{"compound": "CuSn3O4", "space_group": "Amm2", "method": "r2SCAN+rVV10", "lowest optical phonon frequency at Γ (imaginary shown as negative) [1/cm]": 72.49}
{"compound": "AgAl4", "space_group": "I4/m", "method": "HSE06", "remark": "doubtful: it includes the strain energy of another functional's geometry", "formation energy per atom [eV atom⁻¹]": 0.0}
{"compound": "MnFeCoNi", "space_group": "I-4m2", "method": "PBEsol", "remark": "doubtful", "electronic DOS in a window of about ±0.4 eV centered on the Fermi energy [states/eV per atom]": 1.216, "spin polarisation near the Fermi level [%]": -38.98, "Γ-point frequency of the computational cell's topmost phonon branch [1/cm]": 282.3, "highest spin magnetic moment among all atomic sites [μB]": 2.293, "mixing energy relative to Mn2CoNi and Fe2CoNi in the I-4m2 structure [meV per atom]": 7.341}
{"compound": "MgCdZn3S5", "space_group": "R3m", "system": "+1% uniaxial strain along [1-100]", "method": "PBEsol", "average volume per atom [Å3/atom]": 21}
{"compound": "tetragonal scheelite BiVO4", "space_group": "I41/a", "system": "-3% biaxial strain in the (110) plane", "method": "optB88-vdW", "strain energy per atom [meV per atom]": 15.06, "average in-plane stress (σxx + σyy)/2 (tensile > 0) [GPa]": -6.132}
{"compound": "SnSi7C8", "space_group": "P-4m2", "method": "WC", "remark": "doubtful: it includes the strain energy of another functional's geometry", "formation energy per atom [eV atom⁻¹]": -0.1}
{"compound": "TaPtCuZn", "space_group": "F-43m", "method": "HSE06", "lowest optical phonon frequency at Γ (imaginary shown as negative) [1/cm]": 118.6}
{"compound": "Ba2Ag3P", "space_group": "Pmm2", "method": "r2SCAN", "electronic DOS in a window of about ±0.2 eV centered on the Fermi energy [states/eV per atom]": 0.406, "ħω_p (directional average) [eV]": 3.185, "ρ0λ averaged over transport directions [10⁻¹⁶ Ω m²]": 25.93}